Simulation summary

compound	case	functional	remark	Hirshfeld charge of the reacting O atom (at the transition state) [e]	Hirshfeld charge of the reacting Cl atom (at the transition state) [e]	Hirshfeld charge of the reacting H atom (at the transition state) [e]
amorphous Si₂N₂O with surface concentrations [NH₂] = 1.7 nm⁻², [OH] = 3.4 nm⁻² and [NH] = 3.4 nm⁻²	etch step (*NH)2(*O)Si(OH) + HCl(g) → (*NH)2(*O)SiCl + H2O(g) (HCl replacing OH), cleavage of the 1.62 Å bond of the Si initially coordinated by O at 1.62 and 1.66 Å and N at 1.70 and 1.73 Å, cell area 1.18 nm²	r2SCAN+rVV10	one patch of a glass that a learned potential made; one site of one small amorphous model; the surface is metastable, as it has a lower form	-0.23	-0.12	0.13